DFT results

crystal; symmetry; case; theory; remark; result; measured
CuInTe2; I-42d, #122; +0.75% (100) biaxial strain; PBEsol; -; "unit-cell parameter c 12.49 angstrom; D_calc 6.045 g cm⁻³; average nearest-neighbour interatomic distance 2.625 angstrom; shortest In nearest-neighbour distance 2.822 angstrom; maximum first-shell In–neighbour separation r_max 2.822 angstrom; out-of-plane strain ε⊥ for the (100) orientation -0.931 %"; "unstrained CuInTe2 (chalcopyrite, I-42d): density 6.1 g/cm³; unstrained CuInTe2 (tetragonal, I-42d): a = 6.179, c = 12.36 Å"
WSe3; P4/nmm, #129; -; PBEsol; doubtful; unit-cell parameter c 6.074 angstrom; -
Cs2AgBiBr6; P4/mmm; +3% uniaxial strain along [100]; PBEsol; -; "unit-cell parameter c 11.33 angstrom; D_calc 4.819 g cm⁻³; average nearest-neighbour interatomic distance 2.982 angstrom; shortest Ag nearest-neighbour distance 2.790 angstrom; maximum first-shell Ag–neighbour separation r_max 2.895 angstrom; average lateral strain -0.691 %"; -
Ba2ScTaO6; P4/mmm, #123; uniaxial [100] strain of +1.5%; PBEsol; -; "unit-cell parameter c 8.250 angstrom; D_calc 7.112 g cm⁻³; average nearest-neighbour interatomic distance 2.164 angstrom; shortest Sc nearest-neighbour distance 2.036 angstrom; maximum first-shell Sc–neighbour separation r_max 2.180 angstrom; average lateral strain -0.324 %"; -
TiAl; P4/nmm, #129; uniaxial [100] strain of -1%; r2SCAN; -; "unit-cell parameter c 8.194 angstrom; D_calc 3.825 g cm⁻³; average nearest-neighbour interatomic distance 2.803 angstrom; shortest Al nearest-neighbour distance 2.803 angstrom; maximum first-shell Al–neighbour separation r_max 2.840 angstrom; average lateral strain 0.264 %"; unstrained TiAl (P4/mmm): density 3.8 g/cm³
ScAlO3; R32, #155; +1.5% (10-10) biaxial strain; PBE; -; "unit-cell parameter c 13.88 angstrom; D_calc 3.808 g cm⁻³; average nearest-neighbour interatomic distance 1.971 angstrom; shortest Sc nearest-neighbour distance 2.029 angstrom; maximum first-shell Sc–neighbour separation r_max 2.249 angstrom; out-of-plane strain ε⊥ for the (10-10) orientation -1.071 %"; unstrained ScAlO3 (perovskite, Pnma): density 4.28 g/cm³
PbSn; R-3m, #166; initially R3m; r2SCAN; doubtful; unit-cell parameter c 11.61 angstrom; -
ferroelectric LiNbO3; R3c, #161; uniaxial [11-20] strain of -0.5%; PBE; -; "unit-cell parameter c 14.03 angstrom; D_calc 4.517 g cm⁻³; average nearest-neighbour interatomic distance 1.921 angstrom; shortest Li nearest-neighbour distance 2.071 angstrom; maximum first-shell Li–neighbour separation r_max 2.273 angstrom; average lateral strain 0.123 %"; "unstrained LiNbO3 (R3c): a = 5.147, c = 13.856 Å (stoichiometric, hexagonal axes); unstrained LiNbO3 (trigonal, R3c): density 4.64 g/cm³ (X-ray density)"
PbCd4S4Se; I-4m2, #119; -1.5% (100) biaxial strain; LDA; -; "unit-cell parameter c 29.78 angstrom; D_calc 5.495 g cm⁻³; average nearest-neighbour interatomic distance 2.535 angstrom; shortest S nearest-neighbour distance 2.495 angstrom; maximum first-shell S–neighbour separation r_max 2.777 angstrom; out-of-plane strain ε⊥ for the (100) orientation 1.760 %"; -
Sc3GaO6; R3, #146; -1.5% (11-20) biaxial strain; r2SCAN; -; "unit-cell parameter c 13.86 angstrom; D_calc 4.517 g cm⁻³; average nearest-neighbour interatomic distance 2.004 angstrom; shortest Sc nearest-neighbour distance 2.028 angstrom; maximum first-shell Sc–neighbour separation r_max 2.209 angstrom; out-of-plane strain ε⊥ for the (11-20) orientation 1.289 %"; -
MnTe; I-4m2, #119; at p = 3 GPa; PBEsol; doubtful; unit-cell parameter c 5.839 angstrom; -
Sc5BN6; P3m1, #156; -; PBEsol; doubtful; unit-cell parameter c 15.01 angstrom; -